compound & symmetry & case & functional & remark & result & experiment \\
\hline
AuAgZn6 & R-3m & - & LDA & - & average DOS within approximately ±0.2 eV of the Fermi level 0.230 states/eV per atom & - \\
Ge3 O6 S1 & Cmcm & under an applied pressure of 2 GPa & PBE & - & theoretical VBM–CBM gap 2.70 eV & - \\
lithium indium oxide (LiInO$_{2}$) & P6$_{3}$/mmc & - & MACE-MPA-0 (machine-learned potential) & without LO-TO splitting & highest optical phonon frequency at Γ 835 cm-1 & - \\
cubic perovskite lead hafnate & - & - & r2SCAN+SOC & - & polycrystalline Poisson's ratio ν (Hill average) 0.279; polycrystalline P-wave velocity 5.491 km s⁻¹; shear sound speed (polycrystalline) 3.039 km s⁻¹; Debye temperature (elastic) 419.3 K & - \\
ordered Ga$_{0.5}$Al$_{0.5}$P$_{0.75}$As$_{0.25}$ & R3m & - & PBE & - & stiffness matrix element C33 155.1 GPa; stiffness matrix element C44 41.23 GPa & - \\
ZnSeO4 & - & sheet & HSE06@PBE & - & theoretical lowest direct bandgap 3.675 eV & - \\
N11 Na3 V6 & P4bm & - & HSE06 & - & theoretical lowest direct bandgap 2.066 eV & - \\
O8 V1 W1 Zr2 & Cmmm & - & optB88-vdW & - & average DOS within approximately ±0.4 eV of the Fermi level 0.468 states/eV per atom; spin polarization near the Fermi level 51.49 %; maximum site-projected spin moment 2.243 Bohr magnetons & - \\
Ca1 Mo1 O6 Sn1 & P312 & - & PBE & doubtful & hole effective mass m$_{h}$* harmonically averaged over directions 4.125 mₑ & - \\
As1 Co1 Rh1 & P-62m & - & PBEsol & - & lattice parameter a 6.284 Å; length of lattice vector c 3.519 Å; density 9.801 g/cm3; mean NN distance 2.391 Å; shortest As nearest-neighbour distance 2.337 Å; distance from arsenic to the furthest atom in its first coordination sphere 2.615 Å & - \\
HfSnS2Se2 & P3m1 & -3.6% biaxial strain in the (0001) plane, other dimensions held & PBE0 & - & theoretical VBM–CBM gap 1.51 eV & - \\
Mo1 Re1 S3 Se1 & - & 2D sheet, biaxially strained in plane by +0.5% & PBEsol & doubtful & workfunction 4.24 eV & - \\
wurtzite AlAs & P63mc & +3% biaxial strain in the (0001) plane, other dimensions held & LDA & doubtful & mean electronic dielectric constant ε$_{∞}$ 9.831 & unstrained AlAs (zinc-blende, F-43m): electronic permittivity 8.2 \\
ordered MnSe$_{0.5}$Te$_{0.5}$ & P3m1 & - & PBE & not the ground state; without LO-TO splitting & highest optical phonon frequency at Γ 206 cm-1 & - \\
ordered WSe$_{0.5}$Te$_{1.5}$ & P3m1 & - & PBE+D3(BJ) & - & lattice parameter a 3.443 Å; length of lattice vector c 13.50 Å; density 9.938 g/cm3; mean NN distance 2.664 Å; shortest W nearest-neighbour distance 2.558 Å; distance from tungsten to the furthest atom in its first coordination sphere 2.723 Å & - \\
ordered Hf$_{0.5}$Ti$_{0.5}$Ge & Cmmm & - & LDA & - & V/N 16.6 Å3/atom & - \\